Computed values

With PET-OMat-S (machine-learned potential), we obtain for hexagonal PtZn₂Al (space group P6₃/mmc) a bulk modulus B_0 of 118 GPa.

With PET-OMAD-S+D3(BJ) (machine-learned potential), we obtain for In4GeBi2Te (space group I-42m) a bulk modulus B_0 of 41 GPa.

Calculations on trigonal Sc₃TiSn₂N₂ (space group P3m1) with PET-OMat-S (machine-learned potential) yield a bulk modulus B_0 of 111 GPa.

With MACE-MPA-0 (machine-learned potential), we obtain for orthorhombic V₃Mo₃Ge₂ (space group Pmm2) a bulk modulus B_0 of 202 GPa.